First-principles data

LaRu$_2$/AlGaN$_2$ (10$\bar{1}$0) interface
functional: r²SCAN with HSE06 band edges
remark: this method failed its lab check
electron barrier: 2.02 eV
hole barrier: 2.16 eV

B2 HoRh (110) on top of cubic Ca (110)
functional: r²SCAN+rVV10
work of separation: 1.65 J/m²
shortest distance across: 2.95 Å
contact potential: 0.82 eV